DFT results

[r2SCAN+rVV10] a single Ru adatom on Mo(110) with Ge in a quarter of its top layer (remark: the added element's arrangement is assumed): distance to the nearest Mo atom (at the easiest hop's saddle) = 2.21 Å, height above the clean surface's outermost atom (at the easiest hop's saddle) = 1.52 Å, Bader charge (at the easiest hop's saddle) = -0.45 e, magnitude of its Hirshfeld spin moment (at the easiest hop's saddle) = 0.33 μB